Computed values

Task: estimate the MACE-MPA-0 (machine-learned potential) result for MnFe₃N₄ (manganese iron nitride) (space group Pc, monoclinic).
Answer: bulk elastic modulus 81 GPa